Computed values

DFT-r2SCAN predicts that cubic Zr₄N (Pm-3m) has an energy of formation of -0.81 eV/atom.